{"compound": "TiRu4Ga3", "space_group": "I4/mmm", "method": "r2SCAN", "electrons per atom (filled shells, Ti 3d)": 2.7, "band centre from the Fermi level (filled shells, Ti 3d) [eV]": -2.29, "electrons per atom (filled shells, Ru 4d)": 7.4, "band centre from the Fermi level (filled shells, Ru 4d) [eV]": -2.18, "electrons per atom (filled shells, Ga 4s)": 1.0, "band centre from the Fermi level (filled shells, Ga 4s) [eV]": -7.39}
{"compound": "Sc3RhInAl2Ge2", "space_group": "Amm2, orthorhombic", "method": "r2SCAN", "field gradient Vzz (Al) [×10²¹ V/m²]": -2.84, "field gradient's asymmetry (Al)": 0.53, "quadrupole coupling size (Al) [MHz]": 10.1, "highest NQR line (Al) [MHz]": 2.88, "field gradient Vzz (Ge) [×10²¹ V/m²]": -6.39, "field gradient's asymmetry (Ge)": 0.55}
{"compound": "CsLiReCl6", "space_group": "P312, trigonal", "method": "HSE06", "calculated least direct gap [eV]": 3.15}
{"compound": "PbInClF2", "space_group": "P21/m", "method": "r²SCAN+rVV10", "electron density of states mass [m_e]": 2.7, "effective density of conduction states at 300 K [per cm³]": 1.1e+20, "distance to the next conduction band [eV]": 0.00, "hole mass [m_e]": 1.7, "hole density of states mass [m_e]": 4.4, "effective density of valence states at 300 K [per cm³]": 2.3e+20}
{"compound": "Pt5InGe", "space_group": "P4/mmm", "method": "r2SCAN", "volume [Å³/atom]": 16.3}
{"compound": "Sc2HfGe2", "space_group": "P4/mbm, tetragonal", "method": "r2SCAN", "mean interband ε2 from 800 to 2500 nm": 30}
{"compound": "Ba2Ag2Ga3", "space_group": "C2/m, monoclinic", "method": "r2SCAN", "plasma frequency [eV]": 3.42, "rms Fermi velocity [×10⁵ m/s]": 4.76, "resistivity times mean free path [×10⁻¹⁶ Ω m²]": 21.4, "lowest plasma frequency [eV]": 3.11, "highest plasma frequency [eV]": 3.84, "resistivity times mean free path along best axis [×10⁻¹⁶ Ω m²]": 17.6}
{"compound": "Y3RuSi2", "space_group": "Pnma", "method": "r2SCAN", "mean Bader charge (Y) [e]": 1.57, "mean Bader charge (Ru) [e]": -1.60, "mean Bader charge (Si) [e]": -1.56}
{"compound": "SnB2S4", "space_group": "P21/c", "method": "r2SCAN", "nearest neighbours (B–S) [Å]": 1.91, "nearest neighbours (Sn–S) [Å]": 2.70}
{"compound": "SrLaRh", "space_group": "R-3m, rhombohedral", "method": "r²SCAN+rVV10", "quadrupole coupling size (La) [MHz]": 6.60, "highest NQR line (La) [MHz]": 1.41, "field gradient Vzz (Rh) [×10²¹ V/m²]": -2.19, "field gradient's asymmetry (Rh)": 0.00}
{"compound": "Rb2Pu3AsO12", "space_group": "P1, triclinic", "method": "r2SCAN", "electron density of states mass [m_e]": 3.8, "effective density of conduction states at 300 K [per cm³]": 1.9e+20, "distance to the next conduction band of its spin [eV]": 0.22, "distance to the conduction bottom of the other spin [eV]": 0.10, "hole mass [m_e]": 5.0, "hole density of states mass [m_e]": 2.9}
{"compound": "Li2CuTaS4", "space_group": "Pmn21, orthorhombic", "method": "HSE06", "calculated band gap [eV]": 2.75}